RPBE//rev-vdW-DF2 gives CH2C(O)CHCCHC(ads) → CHC(O)CHCCHC(ads) + H(ads) on the Ru(0001) surface an E$_{TS}$ − E$_{IS}$, with the adsorbed reactant as initial state of 0.90 eV.

r2SCAN+rVV10//rev-vdW-DF2 gives HCOOH* → HCO* + OH* on Mo(110) precovered with 10.7 O atoms/nm² (supercell area of 1.12 nm²) (remark: the same calculation in rev-vdW-DF2 missed its lab check on clean surfaces' barriers; the layer rearranges into a lower form than its reference; the layer has a lower arrangement that the search missed; the barrier may be far too high, as the path may not begin at the reactant's lowest pose; counts from the reactant's rearranged layer; the top may be too high, as its layer is in a higher form than the reactant's) an E$_{TS}$ − E$_{IS}$, with the adsorbed reactant as initial state of 0.85 eV.